Calculated properties

compound	system	functional	remark	Cu 2p3/2 XPS peak position on a Fermi-referenced binding-energy scale calibrated with one measured line [eV]	ΔE_B(Cu 2p3/2) relative to the substrate line [eV]
pristine copper (111) substrate	surface Cu atom (bonded to 9 Cu, and to Zn of the adsorbate; level with the adsorbate-free surface's top heavy atom; one of 3 alike) beside reacted ZnMe2 (split into CH3Zn (on Cu) and CH3 (on Cu)), coverage 1.14 × 10¹⁴ cm⁻²	RPBE ΔSCF on r²SCAN+rVV10 geometries	its lab check passed, but had no case like this; other products may be lower	932.75	-0.06